Calculated properties

| Crystal | Symmetry | Case | Functional | Remark | E_f(q = +1, EF = E_VBM) [eV] | E_f(q = 0, EF = E_VBM) [eV] | E_f(q = -1, EF = E_VBM) [eV] | E_f(q = -2, EF = E_VBM) [eV] | E_f(q = -3, EF = E_VBM) [eV] |
|---|---|---|---|---|---|---|---|---|---|
| Sr₄AlNbO₈ | P2₁/c, No. 14 | Al vacancy (V_Al), growth conditions giving the lowest defect formation energy | r2SCAN with HSE06 band edges | further charges may be stable | 1.49 | 3.02 | 4.87 | 7.20 | 8.89 |